Ca2Mg(PO4)2·2H2O (space group P-1) was studied in GW (G0W0 from r2SCAN), where its calculated band gap equals 9.00 eV.